olivine-type LiNiPO4: theory against experiment

Curie-Weiss temperature. Calculations give -39 K with r2SCAN+U. In the lab it is -79 K (orthorhombic).

Static dielectric constant. Calculations give 7.2 with r2SCAN+U, with HSE06's ε∞. In the lab it is 5.18 (ceramic, microwave frequency, sintered at 825 C, over 95% dense).